compound  system  theory  remark  mean reaction energy per molecule [eV]
amorphous HfO₂ with 6.7 OH/nm²  full inhibitor layer of dichlorodimethylsilane (bound by SiMe2Cl2 + H* → SiC2H6Cl* + HCl), 1.19 nm² supercell, coverage of 3.3 molecules/nm²  ωB97M-V//r2SCAN+rVV10  r2SCAN+rVV10 missed its lab check on layers' densities and losses; one patch of a glass that a learned potential made  -0.47